Calculated properties

hybrid DFT (HSE06) run on Sr2Nb2O7 [C2/m], (110) surface, 16.9 Å film finished: theoretical smallest direct gap = 5.583 eV; vs measured: bulk Sr2Nb2O7 (layered perovskite, Cmc21): band gap 3.9 eV
hybrid DFT (HSE06) run on A-type Y₂O₃(101̄1), 5.5 Å film finished: theoretical smallest direct gap = 2.502 eV; vs measured: bulk Y2O3 (Ia-3): band gap 5.6 eV (approximate)
DFT (PBEsol) run on SrYAgSSe₂ [Cmcm] finished: theoretical smallest direct gap = 1.708 eV
DFT (LDA) run on diamond cubic Si [Fd-3m], (311) surface, 9.8 Å film, hydrogen-capped finished: theoretical smallest direct gap = 1.361 eV; vs measured: bulk Si (diamond, Fd-3m): smallest direct gap 3.4 eV (approximate)
DFT (PBEsol) run on LaAgOSe(100) [P4/nmm], 6.1 Å film finished: theoretical smallest direct gap = 0.773 eV
DFT (r2SCAN) run on low-cristobalite AlPO₄(110) [C222₁], 10.2 Å film finished: theoretical smallest direct gap = 6.049 eV
vdW-DF3-opt2 run on MgAg2GeS4 [I-4], (100) surface, 14.1 Å film finished: theoretical smallest direct gap = 1.312 eV
DFT (PBEsol) run on GaAlNAs [Pmn21], (100) surface, 13.9 Å film finished: theoretical smallest direct gap = 0.827 eV
DFT (PBEsol) run on Cd₂HgSSe₂(112̄0) [P3m1], 4.3 Å film finished: theoretical smallest direct gap = 1.659 eV
hybrid DFT (HSE06) run on Ba3IrC3N3 [P63/m] finished: theoretical smallest direct gap = 1.721 eV
BLYP run on AgBiF₄ [I4₁md] finished: theoretical smallest direct gap = 2.979 eV
hybrid DFT (HSE06) run on Rb₂NaP(101̄0) [P6₃/mmc], 9.1 Å film finished: theoretical smallest direct gap = 0.346 eV
r2SCAN+D3(BJ)-ATM+SOC run on InGa₂P₃ [C2] finished: theoretical smallest direct gap = 1.723 eV
HISS run on In₂S₃(010) [Fddd], 8.0 Å film finished: theoretical smallest direct gap = 2.220 eV; vs measured: bulk In2S3 (β, I41/amd): smallest direct gap 2.0 eV (300 K, optical)
HSEsol run on Ag₂AlF₅, (010) thin film, about 14 Å thick (on the ordered crystal's own axes), with Br for the outermost F finished: theoretical smallest direct gap = 1.690 eV
HISS run on Cs2CuAuI6 [I4/mmm] finished: theoretical smallest direct gap = 1.892 eV
DFT (LDA) run on YSc₄N₅(100) [I4/m], 10.8 Å film finished: theoretical smallest direct gap = 0.571 eV
HSE06+D3 run on NaAlP₂Se₆ [C2], 2D form, 2 layers finished: theoretical smallest direct gap = 3.148 eV
hybrid DFT (HSE06) run on MgSnO₂ [Pmm2] finished: theoretical smallest direct gap = 2.681 eV
DFT (PBEsol) run on KTlCdSnTe₄ [I222] finished: theoretical smallest direct gap = 1.013 eV
HISS run on rutile MgF2 [P42/mnm], (110) surface, 9.8 Å film finished: theoretical smallest direct gap = 9.322 eV; vs measured: bulk MgF2 (P42/mnm): optical gap 11.8 eV (single crystal)
hybrid DFT (HSE06) run on SrSnS₃(112̄0) [R3̄], 10.2 Å film finished: theoretical smallest direct gap = 2.058 eV
hybrid DFT (HSE06) run on PbB₂Se₄ [I422] finished: theoretical smallest direct gap = 2.666 eV
TASK run on MgCd3SSe3 [Cm], (010) surface, 10.6 Å film finished: theoretical smallest direct gap = 3.157 eV